Task: estimate the LAK on r2SCAN geometries result for an O atom (bonded to 2 In, 1 Ga and 1 Zn; to 3 In and 1 Zn without the defect; 3.80 Å from the defect) at an O vacancy holding one H (charge -1; as H on metal; the missing O was bonded to 3 In and 1 Zn; nearest metals Zn at 1.5 Å, Zn at 1.7 Å, Zn at 1.8 Å, Zn at 2.4 Å and Zn at 3.2 Å) in glassy InGaZnO₄ (remark: such values missed their lab check; a learned potential made the glass; metals trap two of the electrons, and in HSE06 such forms are almost never as stable as charge +1; includes a lasting rearrangement of the glass).
Answer: ¹⁷O QCC (C_Q) 2.23 MHz

Task: estimate the RPBE at r2SCAN's lattice result for C on Si's site next to interstitial H in β-Si3N4 [P63/m] (charge -3, C1 symmetry, local vibrational mode: the 2nd highest of 3 found about its light atoms, a bend or wag of H across its bond to C) (remark: further local modes may be missing).
Answer: ω_harm 1384 1/cm

Q: What does r2SCAN give for the Mo(Si) defect in 4H-CSi (ground-state configuration in each charge state) (remark: not checked against measurements)?
A: The relaxation volume in charge state +2 with the Fermi level at the valence band maximum is 5.5 Å^3, the relaxation volume in charge state +2 with the Fermi level at the conduction band minimum is 6.2 Å^3, the linear strain dependence of the formation energy under in-plane biaxial tension on (001), defect charge +2, Fermi level pinned at the valence band edge is -226 meV/% and the slope of defect formation energy vs. tensile strain, uniaxial stress along [100], charge +2, Fermi level at the valence band edge is -90 meV/%.

Q: What does r2SCAN+rVV10 give for hexafluoroacetylacetone (enol) adsorbed on a-HfO₂ (6.7 OH/nm²) (supercell area of 1.19 nm²) (remark: not checked against measurements; one patch of a glass that a learned potential made)?
A: The molecular E_ads, negative for exothermic adsorption is -1.21 eV.

Task: estimate the PBEsol result for the Gaᵢ defect in α-quartz O₂Si (at the global minimum of its migration energy profile) (remark: a rival form or path lies close; not checked against measurements).
Answer: relaxation volume in charge state +3 with the Fermi level at the valence band maximum -7.0 Å^3 and relaxation volume in charge state +3 with the Fermi level at the conduction band minimum 30.6 Å^3

Q: What does rev-vdW-DF2 give for titanium replacing one aluminum atom in the outermost layer of the (110) surface of RhAl terminated by aluminum and rhodium (remark: this method missed its lab check on pure metals)?
A: The Ti-for-Al substitution energy vs. solid titanium and aluminum is 0.48 eV and the segregation energy E_seg with respect to the same type of site at a depth of 4.3 Å (negative if this site is favoured) is 0.16 eV.

Task: estimate the rev-vdW-DF2 result for layer of Sc adatoms on the (111) surface of Al₃Sc with mixed Al-Sc termination (A = 1.16 nm²) (remark: not checked against measurements; lies above a mixture of thinner and denser layers in rev-vdW-DF2; the program warned about an electronic state).
Answer: average formation energy per adsorbate at a coverage of 3.4 nm⁻², relative to bulk Sc 0.30 eV and average formation energy per adsorbate at a coverage of 5.2 nm⁻², relative to bulk Sc 0.25 eV

Q: What does r2SCAN ΔSCF give for an In atom (with a share of the trapped electrons; neighbours O at 2.16, 2.17 and 2.25 Å; nearest metal In at 2.93 Å; 4.36 Å from the defect) at interstitial H (charge -1; as a hydroxyl; nearest metals Zn at 2.5 Å, In at 2.6 Å, In at 2.7 Å, Zn at 2.8 Å and In at 2.8 Å) in amorphous In-Zn-O with In:Zn = 1:1 (remark: not checked against measurements; a learned potential made the glass; it may ionize in a larger cell; metals trap two of the electrons, and in HSE06 such forms are almost never as stable as charge +1; includes a lasting rearrangement of the glass; without the cell's charged background, about 0.2 eV higher per unit of positive charge)?
A: The In 3d BE shift vs. mean In BE of the defect-free film is -0.46 eV.

Task: estimate the r2SCAN+rVV10 result for benzene adsorbed on hydroxylated anatase TiO2(001), with 4.7 terminal OH per nm² (coverage 0.78 × 10¹⁴ cm⁻², molecular state) (remark: the real surface's reconstruction is left out).
Answer: closest-contact distance between adsorbate C and surface Ti atoms not bonded to each other 3.45 Å

Task: estimate the r2SCAN result for C on Al's site in ScAl7N8 [Cm] (an ordered alloy, on the 2a site with 4 N neighbours at a mean 1.91 Å) (remark: this charge state isn't settled).
Answer: nearest-neighbour C–N distance, charge state -3 1.31 Å and carbon displacement from the lattice site in the -3 charge state 1.50 Å

Q: What does PBE0-D3(BJ)//ωB97X-D3(BJ) give for the gas-phase dissociative electron attachment e⁻ + nPrNH2 → CH3CH2CH2NH⁻ + H (parent molecule: propylamine) (remark: not checked against measurements)?
A: The 0 K thermochemical limit for the reaction is 3.59 eV.

Task: estimate the transition-state theory on rev-vdW-DF2//r2SCAN+rVV10 result for the reaction MoO2Cl2 → MoO2Cl* + Cl* at a full inhibitor layer of pyridine (bound by pyridine → pyridine*; 2.5 per nm²) on bare Ru(0001) slab (1.57 nm² slab cell, gas phase at 10 Pa) (remark: not checked against measurements; a lower path may exist; from a constrained structure, not a true saddle; the inhibitors move aside, over an unknown barrier; the top may be a constrained point on the way into the layer; with estimated vibrations).
Answer: E_a(from adsorbed state, 400 °C) in the Arrhenius rate law 1.44 eV, log10(k/s⁻¹) from the adsorbed state at 400 °C 2.4, log10 k_r (reverse reaction, k_r in s⁻¹) at 400 °C -3.1 and log10 of the reactive sticking probability at 400 °C -2.0

Task: estimate the CCSD(T)//ωB97X-D3(BJ) result for the gas-phase EI fragmentation MoClBr + e⁻ → [MoBr]⁺ + Cl + 2e⁻ (remark: not checked against measurements).
Answer: 0 K thermochemical limit for the reaction 11.98 eV

Q: What does HSE06 on r2SCAN geometries give for an In atom (neighbours O at 1.98, 2.07, 2.11 and 2.11 Å; nearest metal Zn at 3.07 Å; 2.64 Å from the defect) at an O vacancy (charge +1; the missing O was bonded to 1 In, 1 Ga and 2 Zn; nearest metals Ga at 1.6 Å, Zn at 1.8 Å, In at 2.6 Å, Zn at 2.8 Å and Ga at 3.4 Å) in amorphous In-Ga-Zn oxide (In:Ga:Zn = 1:3:2) (remark: a learned potential made the glass; this form is never the stable one in HSE06)?
A: The s-projected atomic spin population (PAW sphere) is -0.001 electrons, the l = 1 projected spin population in the atom's PAW augmentation sphere is -0.002 electrons and the d contribution to the atomic spin moment inside the PAW sphere is 0.001 electrons.

Q: What does r2SCAN give for orthorhombic antipolar Hf₀.₅Zr₀.₅O₂ (space group No. 61, Pbca) containing cerium on 6.25% of its cation sites (polar-phase (111) in-plane lattice, ε_∥ = +3%, this phase in its lowest-energy epitaxial orientation, single quasirandom Hf₁₅Zr₁₅Ce₂O₆₄ supercell) (remark: not checked against measurements)?
A: The total energy relative to the ferroelectric orthorhombic (Pca2_1) film is 5.2 meV per formula unit.

Q: What does r2SCAN-D4//ωB97X-D3(BJ) give for the gas-phase abstraction Ru(EtCp)(dmpd) + CH3 → Ru(CH3C(CH2)CHC(CH2)CH2)(EtCp) + CH4 (dmpd: 2,4-dimethylpentadienyl) (remark: the same calculation in ωB97M-V missed its lab check on transition metals' reaction enthalpies)?
A: The 298 K reaction enthalpy is -40.0 kJ mol⁻¹.

Task: estimate the RPBE on rescaled r2SCAN geometries result for cleavage along a (111) plane doped with Cu at Ag sites in Ag [No. 225] (Cu areal density 3.42 nm⁻², i.e. 1 per 4 in-plane primitive cells, uncharged cell, interlayer spacing 2.37 Å at the cut) (remark: the same calculation in r2SCAN missed its lab check).
Answer: change in relaxed work of separation per Cu atom (bulk-to-surface segregation energy, negative if embrittling) 0.14 eV and relative change in relaxed work of separation with respect to the pure crystal 6.3 %

Q: What does PBEsol give for W [No. 229] (sheared along [1-10] on (110), cell otherwise free to relax) (remark: the same calculation in r2SCAN missed its lab check)?
A: The ideal shear strength τ_max (first peak of true stress vs. strain) is 19.6 GPa.

Q: What does HSE06 on r2SCAN geometries give for an O atom (of a hydroxyl; neighbours Zn at 2.07 Å (which has 4 O), In at 2.12 Å (5 O); H at 0.981 Å; 0.98 Å from the defect) at interstitial H (charge +1; as a hydroxyl; nearest metals Zn at 2.4 Å, In at 2.7 Å, In at 2.7 Å, In at 2.7 Å and Ga at 3.4 Å) in amorphous In-Ga-Zn oxide (In:Ga:Zn = 3:1:2) (remark: such values missed their lab check; a learned potential made the glass)?
A: The ¹⁷O QCC (C_Q) is 6.37 MHz and the EFG asymmetry parameter η is 0.72.

Task: estimate the ωB97X-D3(BJ) result for gaseous Sb(vinyl)2⁻ (singlet, anion of: divinylantimony).
Answer: ZPE correction 2.227 eV

Q: What does r2SCAN+rVV10 give for Si-doped layered hexagonal Al₀.₆₇Sc₀.₃₃N with charge-compensating cation vacancies (Si on 18.8%, vacancies on 6.25% of cation sites), layers held flat (stress-free, Al₂₀Sc₁₆Si₉N₄₈ SQS supercell, one configuration) (remark: not checked against measurements)?
A: The relative energy (wurtzite phase = 0) is 115.0 meV per formula unit.

Q: What does harmonic transition-state theory on rev-vdW-DF2 give for the reaction CHNH* → HCN* + H* on Si/Ti-terminated C54-TiSi2(131) (axes a < b < c) (remark: this method missed its lab check on barriers)?
A: The log10 k_f(200 °C) in s⁻¹ is 3.8, the log10 k_f(300 °C) in s⁻¹ is 5.5 and the log10 k_f(400 °C) in s⁻¹ is 6.6.

Task: estimate the LDA on PBEsol geometries result for randomly placed P atoms on Cu sites in Cu [Fm-3m] (2.9 per 100 lattice sites).
Answer: Fermi-level DOS per atom 0.29 states/(eV atom)

Task: estimate the r2SCAN+rVV10 result for one CH4 molecule in amorphous organosilicate dielectric (SiCOH) averaging 0.67 methyl groups per silicon atom (simulated as Si₂₇C₁₈O₄₅H₅₄) (static, min.-energy site, 1 cell, d(center–nearest atom) = 3.05 Å in pristine glass, min. contact d(H···H) = 2.53 Å) (remark: the glass is a bond-switching model).
Answer: guest harm. vib. freq. (highest, glass fixed) 3150 1/cm, 2nd highest harmonic frequency from the guest-only partial Hessian 3140 1/cm, harmonic wavenumber ν̃ of the 3rd highest guest mode in a rigid glass matrix 3130 1/cm, rigid-host harmonic frequency ω of guest mode 4 (in descending order of frequency) 3020 1/cm, rigid-host harmonic frequency ω of guest mode 5 (in descending order of frequency) 1540 1/cm and rigid-host harmonic frequency ω of guest mode 6 (in descending order of frequency) 1530 1/cm

Q: What does ωB97X-D3(BJ) give for gaseous GeH2(OH) (name: dihydrido(hydroxo)germanium)?
A: The length of the shortest bond between central Ge and ligand H is 1.542 Å, the largest Ge–H separation between centre and ligand is 1.553 Å, the d(Ge–O) is 1.787 Å, the ∠H–Ge–H is 112 degrees, the minimum bond angle θ(H–Ge–O) is 104 degrees and the largest angle subtended at Ge by H and O is 109 degrees.

Task: estimate the ωB97X-D3(BJ) result for the gas-phase reaction Ru(cymene) + Si(NH2)4 → RuH(NHSi(NH2)3)(cymene) (second reactant: a molecular model of an amino group; surface modeled: silicon nitride; cymene: p-cymene) (remark: the new group bends back onto the metal, which a surface may not allow).
Answer: r(H···N) in the product (cleaved bond) 2.56 Å, Mayer bond order (MBO) of the cleaved H–N bond in the product 0.00, length of the new ruthenium–hydrogen bond in the reaction product 1.61 Å, Mayer bond order (MBO) of the newly formed Ru–H bond in the product 0.88, length of the new ruthenium–nitrogen bond in the reaction product 2.11 Å and Mayer bond order (MBO) of the newly formed Ru–N bond in the product 0.65

Task: estimate the r2SCAN on r2SCAN+rVV10 geometries result for one H2O molecule in hydrogenated amorphous silicon (a-Si:H) containing 10% hydrogen (H₁₂Si₁₀₈ supercell) (remark: not checked against measurements; a learned potential made the glass; for the intact gas, which may also react with the glass; in some cells the gas is partly an ion, which semilocal DFT favours, or a lower path may be missing, or what the saddle joins is unconfirmed, or one of the path's saddles is unconfirmed, so the barrier may be too low).
Answer: median of E_TS − E_gas for permeation over 5 cells (TS: highest point of the easiest path through the glass, gas: free-gas reference state) 2.83 eV and median migration energy E_m of 5 model cells (deepest site to the peak of the lowest-barrier path across the glass) 3.13 eV

Q: What does r2SCAN ΔSCF on r2SCAN+rVV10 geometries give for a Br atom (bonded to Al of the surface) of reacted SiBr4 (split into Br3HOSi (with OH from the slab, with no bond to the surface) and Br (on Al)) on a-Al₂O₃ (7.2 OH/nm²) (coverage 0.90 × 10¹⁴ cm⁻²) (remark: not checked against measurements; one small patch, and a learned potential made the glass; the surface is metastable, as it has a lower form; other products may be lower)?
A: The Br 3d5/2 core-level shift (CLS) from the line of Br bound to Si in gas-phase SiBr₄ is -2.64 eV, the initial-state contribution to the bromine 3d5/2 chemical shift from bromine bonded to silicon in SiBr₄ vapour is -2.02 eV and the screening term in ΔE_B(Br 3d5/2) relative to Si-bound Br in SiBr₄(g) is -0.62 eV.

Task: estimate the harmonic transition-state theory on optB88-vdW//rev-vdW-DF2 result for the reaction Co(EtCp)* → Co* + (EtCp)* on Al/Co-terminated CoAl(110) (remark: the same calculation in rev-vdW-DF2 missed its lab check on barriers; the program warned about an electronic state; DFT didn't follow the whole path).
Answer: log10 k_b (s⁻¹ per site, unit coverages) at 300 °C 6.2

Task: estimate the PBEsol result for Cu on Al's site in Mo3Al [Pm-3n] (remark: not checked against measurements).
Answer: relative formation energy of Cu (most stable site = 0) under extreme Mo-rich conditions, at which a native defect forms at no energy cost 0.00 eV, relative formation energy of Cu (most stable site = 0) under extreme Al-rich conditions, at which a native defect forms at no energy cost 0.42 eV and formation energy relative to the most stable Cu site, at the midpoint of the chemical potential range 0.00 eV

Task: estimate the HSE06 on r2SCAN geometries result for an In atom (bonded to 5 O; 3.60 Å from the defect) at interstitial H (charge -1; as H on metal; nearest metals In at 1.8 Å, In at 2.5 Å, In at 2.9 Å, Zn at 3.3 Å and Zn at 3.5 Å) in a-In–Ga–Zn–O with cation ratio In:Ga:Zn = 4:1:1 (remark: such values missed their lab check, which had only other elements; a learned potential made the glass; usually not the lowest form at this charge; includes a lasting rearrangement of the glass).
Answer: QCC C_Q for In-115 -296 MHz

Q: What does PBEsol on rescaled r2SCAN geometries (VASP) give for Ga on In's site at the intrinsic stacking fault on (111) in InP [F-43m] (charge 0) (remark: not checked against measurements)?
A: The segregation energy at the site closest to the fault plane (negative = bound) is 0.018 eV and the minimum segregation energy among sites near the fault, negative if attractive is 0.000 eV.